scalar-relativistic r²SCAN predicts that an isolated neutral Ga–Ge atom pair (lowest electronic state identified) has a highest occupied orbital energy (2 Å apart) of -4.82 eV and a highest occupied orbital energy (2.2 Å apart) of -4.98 eV.
scalar-relativistic r²SCAN predicts that an isolated neutral C–Rh atom pair (lowest electronic state identified) has a highest occupied orbital energy (0.45 Å apart) of -3.44 eV, a highest occupied orbital energy (0.5 Å apart) of -3.46 eV, a highest occupied orbital energy (0.6 Å apart) of -2.86 eV, a highest occupied orbital energy (0.7 Å apart) of -3.59 eV, a highest occupied orbital energy (0.8 Å apart) of -3.60 eV and a highest occupied orbital energy (0.9 Å apart) of -3.74 eV.
scalar-relativistic r²SCAN predicts that an isolated neutral P–Rb atom pair (lowest electronic state identified) has a highest occupied orbital energy (0.5 Å apart) of -3.57 eV, a highest occupied orbital energy (0.6 Å apart) of -4.36 eV, a highest occupied orbital energy (0.7 Å apart) of -4.30 eV, a highest occupied orbital energy (0.8 Å apart) of -3.98 eV, a highest occupied orbital energy (0.9 Å apart) of -3.77 eV and a highest occupied orbital energy (1 Å apart) of -3.77 eV.
scalar-relativistic r²SCAN gives an isolated neutral B–K atom pair (lowest electronic state identified) a highest occupied orbital energy (2.2 Å apart) of -2.84 eV.